DFT results

vacancy-ordered double perovskite Rb₂TiI₆; r²SCAN+rVV10; energy separation between the two highest valence bands: 0.00 eV
lithium arsenide (Li₃As₁₁) (space group Cm); r2SCAN; energy separation between the two highest valence bands: 0.44 eV
SrPb2O2Te (space group P21/m); r²SCAN+rVV10; energy separation between the two highest valence bands: 0.00 eV
K₆Br₂Cl₃F (space group C2/m); r²SCAN+rVV10; energy separation between the two highest valence bands: 0.03 eV
BaZnPF (space group P4/nmm); r2SCAN; energy separation between the two highest valence bands: 0.00 eV
strontium samarium rhodium oxide (Sr₃SmRhO₆) (space group R-3c); r2SCAN; energy separation between the two highest valence bands: 0.00 eV
ordered Rb₀.₄Li₀.₆F (space group Ibam); r2SCAN; energy separation between the two highest valence bands: 0.00 eV
potassium calcium cerium oxide (K₂CaCeO₄) (space group P2/m); r2SCAN; energy separation between the two highest valence bands: 0.29 eV
sodium lanthanum neodymium telluride (Na₃LaNd₂Te₆) (space group C2/m); r²SCAN+rVV10; energy separation between the two highest valence bands: 0.00 eV
cesium sodium copper sulfide (CsNa₂CuS₂) (space group I4/mmm); r²SCAN+rVV10; energy separation between the two highest valence bands: 0.00 eV
RbLiHgS2 (space group I-4m2); r²SCAN+rVV10; energy separation between the two highest valence bands: 0.06 eV
sodium thallium indium bromide (NaTl₂InBr₄) (space group P2/m); r²SCAN+rVV10; energy separation between the two highest valence bands: 2.35 eV